Sc4RhZnGa2 (space group No. 166), Va_Ga^{0} defect, supercell of 32 atoms
functional: DFT (LDA)
density of states within about 0.4 eV of the Fermi level: 0.646 states/eV per atom

RuNi3Al4 (space group No. 65), Co_Ru defect, sublattice concentration 1/4
functional: DFT-HSE06
density of states within about 0.4 eV of the Fermi level: 0.299 states/eV per atom

Pt4SeS5Te2 (space group No. 1)
functional: BEEF-vdW
density of states within about 0.4 eV of the Fermi level: 0.234 states/eV per atom

La3InO3 (space group No. 12), O_i^{0} defect, supercell of 28 atoms
functional: HISS+SOC
remark: doubtful: the cell may not be fully relaxed
density of states within about 0.4 eV of the Fermi level: 0.249 states/eV per atom

diniobium carbide (space group No. 164), Mn_Nb defect, sublattice concentration 1/18
functional: DFT-r2SCAN
density of states within about 0.4 eV of the Fermi level: 0.413 states/eV per atom
spin polarisation near the Fermi level: 1.31 %
largest spin moment on one atom: 3.076 μB

Zr3ZnIn2 (space group No. 123)
functional: r2SCAN+rVV10
density of states within about 0.4 eV of the Fermi level: 0.709 states/eV per atom

ordered Sr0.125Ca0.875 (space group No. 225), K_Sr defect, sublattice concentration 1/4
functional: DFT-HSE06
density of states within about 0.4 eV of the Fermi level: 0.925 states/eV per atom

Y4AlSe2 (space group No. 11), Va_Y^{0} defect (next to 2 Al and 2 Se), supercell of 28 atoms
functional: HSE12
density of states within about 0.4 eV of the Fermi level: 0.499 states/eV per atom

CaCu2Zn2 (space group I4/mmm), neutral Zn vacancy, 25-atom cell
functional: DFT (LDA)
density of states within about 0.4 eV of the Fermi level: 0.450 states/eV per atom

Hf3Ru4Ge (space group Pmmm), Al substituting for Ge, 1 in 4
functional: DFT-PBEsol
density of states within about 0.4 eV of the Fermi level: 0.212 states/eV per atom

Pt2AuCuPd4 (space group No. 139)
functional: DFT-r2SCAN
density of states within about 0.4 eV of the Fermi level: 1.007 states/eV per atom

Ca2Au4AgGa3 (space group No. 115), Va_Ca^{0} defect, supercell of 30 atoms
functional: DFT-HSE06
remark: doubtful
density of states within about 0.4 eV of the Fermi level: 0.334 states/eV per atom

SrInBi2 (space group No. 123), Sr_i^{0} defect, supercell of 32 atoms
functional: r2SCAN-L
density of states within about 0.4 eV of the Fermi level: 0.442 states/eV per atom

TiCoSi (space group No. 189), Cd_Si defect (next to 3 Co and 6 Ti), sublattice concentration 1/9
functional: DFT-r2SCAN
remark: doubtful: the average over energy may be far from the value at the Fermi level itself, and can even change the other way
density of states within about 0.4 eV of the Fermi level: 0.646 states/eV per atom

diiron silicide (space group No. 164), Ga_Si defect, sublattice concentration 1/12
functional: BEEF-vdW
density of states within about 0.4 eV of the Fermi level: 0.661 states/eV per atom
spin polarisation near the Fermi level: 26.98 %
net spin moment of the cell: 23.28 μB
largest spin moment on one atom: 2.523 μB

La2Ag3Zn4In (space group No. 115), Va_Ag^{0} defect (4-fold site), supercell of 30 atoms
functional: optPBE-vdW
density of states within about 0.4 eV of the Fermi level: 0.719 states/eV per atom

YZrZn (space group No. 63), Hf_Zr defect, sublattice concentration 1/12
functional: AM05
density of states within about 0.4 eV of the Fermi level: 0.870 states/eV per atom

CaRh3Ga2 (space group No. 191), Va_Rh^{0} defect, supercell of 36 atoms
functional: DFT-HSE06
density of states within about 0.4 eV of the Fermi level: 0.392 states/eV per atom

LaPt2Ga (space group No. 62)
functional: DFT-r2SCAN
density of states within about 0.4 eV of the Fermi level: 0.489 states/eV per atom

W2Sn2S7Se (space group No. 8)
functional: DFT (LDA)
density of states within about 0.4 eV of the Fermi level: 0.414 states/eV per atom

ordered Ta0.5Nb0.5W (space group No. 47), Va_Nb^{0} defect, supercell of 32 atoms
functional: SOGGA
density of states within about 0.4 eV of the Fermi level: 0.743 states/eV per atom

SrMg6Ga2 (space group P4/mmm), In substituting for Mg (site 1 of 3), 1 in 24
functional: DFT-PBEsol
density of states within about 0.4 eV of the Fermi level: 0.395 states/eV per atom

Zr3Ru4Ga (space group R-3m), neutral Ru-on-Zr antisite (8-fold site), 32-atom cell
functional: DFT-HSE06
density of states within about 0.4 eV of the Fermi level: 0.374 states/eV per atom

Ca2Ag4Zn3Al (space group No. 21), Cd_Zn defect (8-fold site), sublattice concentration 1/9
functional: DFT-r2SCAN
remark: doubtful
density of states within about 0.4 eV of the Fermi level: 0.397 states/eV per atom

NbPd14Al (space group P4/mmm), neutral Pd vacancy (site 4 of 5), 32-atom cell
functional: DFT-PBEsol
density of states within about 0.4 eV of the Fermi level: 0.957 states/eV per atom

V3W5 (space group Im-3m), Hf substituting for V, 1 in 12
functional: HSE12s
density of states within about 0.4 eV of the Fermi level: 0.583 states/eV per atom

Pt6AuIn (space group No. 123), Pt_In^{0} defect, supercell of 32 atoms
functional: DFT-r2SCAN
density of states within about 0.4 eV of the Fermi level: 0.896 states/eV per atom

Ta2WMoS8 (space group P3m1), Sb substituting for Ta (site 1 of 2), 1 in 6
functional: DFT (LDA)
density of states within about 0.4 eV of the Fermi level: 0.295 states/eV per atom

Al4Hf2NbC6 (space group No. 166), Hg_Al defect (4-fold site), sublattice concentration 1/16
functional: r2SCAN+SOC
density of states within about 0.4 eV of the Fermi level: 0.197 states/eV per atom

Ca6Mg5Al (space group No. 12)
functional: rMS-RPBEl
density of states within about 0.4 eV of the Fermi level: 0.692 states/eV per atom

Ba2AuIn3Al4 (space group No. 115), N_i^{0} defect, supercell of 30 atoms
functional: HISS
density of states within about 0.4 eV of the Fermi level: 0.280 states/eV per atom

ordered Ta1.6Nb0.4C (space group No. 2)
functional: DFT-PBEsol
density of states within about 0.4 eV of the Fermi level: 0.323 states/eV per atom